Computed values

PET-OMat-S (machine-learned potential) gives Ag7Zr6F31 (space group R-3, No. 148) (+1% [11-20] uniaxial strain, lateral dimensions fixed) an elastic strain energy of 0.466 meV/atom and an applied uniaxial stress (σ > 0 for tension) of 1.134 GPa.
r2SCAN+D3(BJ) gives Zr2TiS4Se2 (space group P3m1, No. 156) (+3% [11-20] uniaxial strain, lateral dimensions fixed) an elastic strain energy of 7.723 meV/atom and an applied uniaxial stress (σ > 0 for tension) of 3.723 GPa.
EAM (force field) predicts that FeCo5Pd (space group R3m, No. 160) (uniaxially strained by -1.6% along [11-20]) has an elastic strain energy of 1.456 meV/atom and an applied uniaxial stress (σ > 0 for tension) of -2.567 GPa.
SevenNet-0 (machine-learned potential) predicts that Ru2CoNiSi4 (space group Cmmm) (+1.5% biaxial strain in the (010) plane) has an elastic strain energy of 3.973 meV/atom and an average in-plane stress (tensile positive) of 3.370 GPa.
PET-OMat-S (machine-learned potential) gives Ti2PtAl3 (space group Cmmm, No. 65) ([100]–[010] shear strain: +3%) an elastic strain energy of 4.025 meV/atom and a shear stress component of 2.763 GPa.
rev-vdW-DF2 gives SrGe2I6 (space group C2/m, No. 12) ((001) biaxial strain, ε = +1%) an elastic strain energy of 0.534 meV/atom and an average in-plane stress (tensile positive) of 0.238 GPa.
r2SCAN+D3(BJ) predicts that Sc2CI2 (space group P-3m1) (-0.5% biaxial strain in the (0001) plane) has an elastic strain energy of 0.744 meV/atom and an average in-plane stress (tensile positive) of -0.953 GPa.
DFT (LDA) gives ordered Mg0.5Hg0.5S (space group Cm, No. 8) ((001) biaxial strain, ε = -1%) an elastic strain energy of 0.848 meV/atom and an average in-plane stress (tensile positive) of -0.582 GPa.
PET-OMat-S (machine-learned potential) gives chalcopyrite CdGeAs2 ((100) biaxial strain, ε = -2.4%) an elastic strain energy of 7.236 meV/atom and an average in-plane stress (tensile positive) of -1.904 GPa.
MACE-MPA-0 (machine-learned potential) predicts that GaAl3N2P2 (space group P3m1, No. 156) ((11-20) biaxial strain, ε = +1.5%) has an elastic strain energy of 4.025 meV/atom and an average in-plane stress (tensile positive) of 2.751 GPa.
DFT-PBEsol gives CaAg2 (space group Imma) (-2% biaxial strain in the (001) plane) an elastic strain energy of 3.740 meV/atom and an average in-plane stress (tensile positive) of -1.303 GPa.
DFT-PBEsol gives Fe2Co3Ga (space group P-3m1, No. 164) ((0001) biaxial strain, ε = +2%) (remark: doubtful) an elastic strain energy of 11.80 meV/atom.
SevenNet-l3i5 (machine-learned potential) gives Ru5Pt4 (space group I4/mmm, No. 139) (uniaxially strained by +3% along [110]) an elastic strain energy of 6.491 meV/atom and an applied uniaxial stress (σ > 0 for tension) of 4.846 GPa.
DFT-r2SCAN predicts that LaGa6Al (space group P4/mmm, No. 123) (uniaxially strained by +3% along [110]) (remark: doubtful) has an elastic strain energy of -0.235 meV/atom.
PET-MAD-S 1.6 (machine-learned potential) predicts that Zr3NiO (space group Cmcm, No. 63) (uniaxially strained by +0.5% along [100]) has an elastic strain energy of 0.211 meV/atom and an applied uniaxial stress (σ > 0 for tension) of 0.860 GPa.
DFT-PBEsol predicts that K4Cd4As2BiSb (space group I4mm, No. 107) ((110) biaxial strain, ε = -1.2%) has an elastic strain energy of 1.514 meV/atom and an average in-plane stress (tensile positive) of -0.721 GPa.
DFT-PBEsol predicts that Ba2La2Cu2Se3S3 (space group Pm, No. 6) (+4.5% equibiaxial strain in (001), other strain components zero) has an elastic strain energy of 36.44 meV/atom and an average in-plane stress (tensile positive) of 4.330 GPa.
SevenNet-0 (machine-learned potential) gives Ga6PAs5 (space group C2, No. 5) (uniaxially strained by +2% along [100]) an elastic strain energy of 1.993 meV/atom and an applied uniaxial stress (σ > 0 for tension) of 1.384 GPa.
MACE-MPA-0 (machine-learned potential) predicts that MnPt9Au2 (space group P4/mmm, No. 123) ((100) biaxial strain, ε = -0.75%) has an elastic strain energy of 1.065 meV/atom and an average in-plane stress (tensile positive) of -1.470 GPa.
SevenNet-l3i5 (machine-learned potential) predicts that Hf4MgC2As (space group P-6m2, No. 187) (uniaxially strained by -0.8% along [0001]) has an elastic strain energy of 0.317 meV/atom and an applied uniaxial stress (σ > 0 for tension) of -0.736 GPa.
PET-MAD-S 1.6 (machine-learned potential) gives Li6UO6 (space group R-3m, No. 166) (+3% equibiaxial strain in (0001), other strain components zero) an elastic strain energy of 12.27 meV/atom and an average in-plane stress (tensile positive) of 5.429 GPa.
DFT-r2SCAN predicts that Sc9Al3O2 (space group P-3m1, No. 164) (uniaxially strained by -2.4% along [11-20]) has an elastic strain energy of 5.022 meV/atom and an applied uniaxial stress (σ > 0 for tension) of -3.731 GPa.
DFT-PBEsol predicts that Zn3CdGa2N2O4 (space group P1, No. 1) (uniaxially strained by -0.75% along [100]) has an elastic strain energy of 0.457 meV/atom and an applied uniaxial stress (σ > 0 for tension) of -1.454 GPa.
DFT-r2SCAN gives a two-dimensional structure of B2NSb (both in-plane lattice constants changed by +0.75%) an elastic strain energy of 1.171 meV/atom and an avg. in-plane σ2D (tension > 0) of 0.801 N/m.